Task: estimate the DD-PBE0 on HSE06 geometries result for Zr_Al in w-AlN (charge -1, spin 1, about C3v symmetry, nucleus: Al with 4 N at 1.86 to 1.93 Å, 2.84 Å from the atom with the most spin, mean of 3 alike) (remark: the isotropic part lacks core polarization).
Answer: ²⁷Al isotropic hyperfine coupling constant 1.81 MHz and axial part b of the aluminum-27 hyperfine interaction (A∥ = A_iso + 2b) 0.76 MHz

Task: estimate the rev-vdW-DF2 result for the band of the rock of NH2 bonded to Si (the higher in wavenumber of 2 such; one mode per cell) at the reacting site after the step N-H* + Hf(NMe2)4 → N-Hf(NMe2)3* + HNMe2 on β-Si3N4(10-10) surface terminated with 4.5 NH2 and 4.5 NH per nm² (in-plane cell area of 1.3 nm²) (remark: such values missed their lab check in r2SCAN+rVV10; the product may have lower forms).
Answer: wave number (harmonic) 913 cm-1

Task: estimate the ωB97X-D3(BJ) result for the gas-phase protolysis Ir(acac)(cod) + CH3CH(CH3)OH → Ir(CH3CH(CH3)O)(cod) + Hacac (Hacac: acetylacetone (enol), acac: acetylacetonate, cod: 1,5-cyclooctadiene).
Answer: internuclear separation of the reacting Ir–O bond in the first reactant 2.06 Å, BO_Mayer(Ir–O) of the reacting bond in reactant 1 0.87, Hirshfeld atomic charge on iridium in reactant 1 0.20 e, internuclear distance of the reacting H–O bond in the second reactant 0.96 Å and Mayer bond order of the reacting H-O bond in the second reactant 0.98

Task: estimate the r2SCAN+rVV10 result for the band of the C-H stretch of CH bonded to two C and O (2 modes per cell) at the reacting site after the step O-SiMe3* + [AlMe2(OiPr)]2 → O-Al2Me3(OiPr)2* + SiMe4 (earlier: SiMe3(NMe2) binds at O-H and loses NMe2 as HNMe2) on α-cristobalite SiO2(101) with 4.9 single silanols per nm² (1.6 nm² cell) (remark: not checked against measurements; the product may have lower forms).
Answer: infrared intensity per cell for polarization perpendicular to the surface 9.5 km/mol

Q: What does r2SCAN on r2SCAN+rVV10 geometries give for a vacuum-separated ZrO2 (-111) slab containing 6 cation layers and constructed from the monoclinic structure (space group P21/c) (2 H2O adsorbed per face, 2 Al for Zr and 1 O vacancy per 44 Å² cell, dopants in the outermost cation layer) (remark: not checked against measurements; includes a lasting rearrangement of the host)?
A: The Al solution energy referenced to α-Al2O3 and m-ZrO2 is 0.407 eV per Al.

Q: What does r2SCAN+rVV10//rev-vdW-DF2 give for the dissociation of HfBr3* into HfBr2* and Br* on the Si-terminated HfSi(210) surface (lattice parameters b < c < a) (remark: this method puts whole depositions too far uphill)?
A: The energy change of the surface reaction, each species adsorbed on its own is 0.62 eV.

Task: estimate the r2SCAN on r2SCAN+rVV10 geometries result for intact adsorbed MoF6 on bare wurtzite ZnO(10-10) (coverage 0.75 per nm²) (remark: at best metastable, as a reacted form is lower; a bond of the surface opens).
Answer: adsorption-induced vacuum level shift ΔE_vac (relative to the surface without adsorbate) 0.67 eV

Q: What does HSE06-D3(BJ)//r2SCAN+rVV10 give for the reaction Cl* + H* → HCl(g) (recombinative desorption) at neighbouring atoms of two dimers in one row (Ge-Cl and Sn-H) on otherwise H-covered Ge(001) with a (2×1) reconstruction (A = 2.56 nm² per surface cell) (remark: not checked against measurements)?
A: The net reaction energy to the desorbed, separated products is 1.95 eV.

Task: estimate the HSE06//r2SCAN+rVV10 result for the removal of one surface atom as SiCl4(g) on initially bare 4H-SiC(11-20), after adsorbing 18.6 Cl per nm² (1.07 nm² cell) (remark: not checked against measurements; a rebuilt layer, which a real surface needn't reach; an upper bound).
Answer: minimum removal energy over the sites sampled, any ligands coming from the surface -2.05 eV

Q: What does r2SCAN on HSE06 geometries give for the (Zn_Al + V_Al) complex in α-Al2O3 (charge -2, spin 1, about C1 symmetry, nucleus: O with 3 Al at 1.87 to 1.93 Å, with the most spin) (remark: in a test radical the isotropic part was over 25% off the all-electron value)?
A: The isotropic ¹⁷O hyperfine constant A_iso is -45.4 MHz and the anisotropic ¹⁷O hyperfine coupling constant b (A∥ = a + 2b) is -54.5 MHz.

Task: estimate the DFT-HSE06 result for Au on Ti's site in tetragonal SrTiO3 (I4/mcm) (charge 0, spin 1/2, about C1 symmetry, nucleus: Ti with 6 O at 1.83 to 2.02 Å, 3.95 Å from the atom with the most spin) (remark: hardly checked against measurements for such a metal; this charge is never the stable one; some of the distortion may be the host's own).
Answer: A_iso(⁴⁷Ti) -12.6 MHz and dipolar hyperfine constant T for ⁴⁷Ti (A∥ = a_iso + 2T) -2.23 MHz

Q: What does CCSD(T)//ωB97X-D3(BJ) give for the gas-phase dissociative ionization e⁻ + Hf(vinyl)4 → Hf(vinyl)3⁺ + C2H3 + 2 e⁻ (remark: not checked against measurements)?
A: The Eth (thermochemical, 0 K) is 9.40 eV.

Q: What does r2SCAN+rVV10 give for rock salt Zn0.67Mg0.33O with Sr on 4.17% of the cation sites (stress-free, one quasi-random Zn30Mg16Sr2O48 cell) (remark: this method missed its lab check)?
A: The energy relative to the wurtzite-type (B4) structure is 34.2 meV per formula unit.

Task: estimate the DD-r2SCAN result for the (Be_Ga + P_N) complex in wurtzite GaN (P6_3mc) (most stable geometry for each charge state) (remark: not checked against measurements).
Answer: relaxation volume ΔV_rel of the 0 charge state 6.2 Å3, formation energy sensitivity to equibiaxial tensile strain in the (001) plane for the defect with charge 0, ∂E_form/∂ε -100 meV/%, rate of change of the formation energy with uniaxial-stress tensile strain along [100], q = 0, lowest value over orientations -46 meV/% and strain derivative of the defect formation energy for uniaxial stress along [100] (tensile strain positive), charge state 0, maximum over defect orientations -28 meV/%

Q: What does LC-ωPBE-D3(BJ)/SMD//B3LYP-D4 give for the aqueous oxidation of the Si-Si bond of SiF3-SiH2PH2 (a cluster model of phosphorus-doped silicon) by HO2⁻ (multistep oxidation in 1 M etchant with 3 extra explicit solvent waters) (remark: this method missed its lab check)?
A: The G(reactant complex) − G(separated reactants) at 25 °C is 18.3 kJ mol⁻¹, the ΔG of the adduct intermediate with respect to the separate reactants at 25 °C is -53.9 kJ mol⁻¹, the Gibbs energy of the second transition state relative to the separated reactants (2 Si-O bonds form, Si-Si breaks, O-O breaks and H transfer, 25 °C) is -2.8 kJ/mol and the G_rel of the product complex (25 °C, reference: infinitely separated reactants) is -601.2 kJ mol⁻¹.

Task: estimate the ωB97X-D3(BJ) result for the pre-reaction complex for the gas-phase abstraction reaction Zn(CH3)2 + Cl → Zn(CH2)(CH3) + HCl (doublet state).
Answer: distance between the C and H atoms whose bond is broken in the reaction 1.09 Å, MBO(C–H) for the bond broken during the reaction 0.97, r(Cl–H) for the bond made in the reaction 3.35 Å and MBO of the Cl–H bond that forms in the reaction 0.00